Simulation summary

## monoclinic zirconia, Ca replacing Zr (Ca_Zr), N↑ − N↓ equivalent to 1 μB at q = -1 and 0 μB at q = -2
HISS results
remark: one charge is never the lowest (negative U); from an extrapolated curve; such values missed their lab check
relaxation energy (charge -1, from the geometry of charge -2): 1.45 eV
Huang Rhys factor (charge -1, from the geometry of charge -2): 33